Computed values

Within DFT-PBEsol, WMo2C3 (P-6m2) (remark: without LO-TO splitting) is found to have a highest optical phonon frequency at Γ of 724 cm-1.

Within PBE+D3(BJ), rhombohedral MgTl2As2 (R-3m, rhombohedral) is found to have an incompressibility of 40 GPa.

orthorhombic Cu3PSb (Pmm2, orthorhombic) was studied in DFT-PBE (remark: doubtful), where its D(E) averaged from about 0.2 eV below to about 0.2 eV above E_F equals 0.368 states/eV per atom.

monoclinic Cs2Ge2Cl3Br3 (Cm, monoclinic) (under an applied pressure of 1 GPa) was studied in PET-OMat-S (machine-learned potential), where its V/N equals 34 Å3/atom.

monoclinic WMo4S10 (Cm, monoclinic) (biaxial ε_∥ = +3%, (100) plane) was studied in PET-OMat-S+D3(BJ) (machine-learned potential), where its V/N equals 18 Å3/atom.

orthorhombic Ag2Hg2Cl3Br (Pmm2, orthorhombic) was studied in MACE-MPA-0 (machine-learned potential) (remark: doubtful: it relaxed to a cell whose proportions differ from the given one's by over 8%), where its formation energy per atom equals -0.4 eV atom⁻¹.

cubic CsGeI3 (Pm-3m, cubic) was studied in DFT-r2SCAN (remark: without LO-TO splitting), where its highest optical phonon frequency at Γ equals 69 cm-1.

trigonal HfZr2S6 (P-3m1, trigonal) (under +1.5% shear between [1-100] and [11-20]) was studied in rev-vdW-DF2, where its calculated smallest direct gap equals 1.384 eV.

rhombohedral MnCoTi2O6 (R3, rhombohedral) was studied in DFT-PBEsol (remark: not the ground state), where its ρ_calc equals 5.042 g/cm^3, its avg. NN distance r_NN equals 1.918 Å, its cell parameter a equals 5.022 Å, its cell parameter along the c axis equals 13.83 Å and its ⟨d_NN⟩ (Co site, 6-fold coordination) equals 2.070 Å.

Within CHGNet 0.3.0 (machine-learned potential), monoclinic Nb2CN (Pm, monoclinic) (biaxial ε_∥ = -1%, (100) plane) is found to have a V/N of 11 Å3/atom.

tetragonal WAs2 (I4/mmm, tetragonal) (lattice fixed to that of WSi2) was studied in PBE+rVV10L, where its D(E) averaged from about 0.2 eV below to about 0.2 eV above E_F equals 0.531 states/eV per atom and its average band velocity magnitude at E_F equals 7.418 10⁵ m/s.

Within DFT-PBE, trigonal In2AlN3 (P-3m1, trigonal) (-1.2% [11-20] uniaxial strain) is found to have a hole effective mass m_h* harmonically averaged over directions of 0.642 m_0.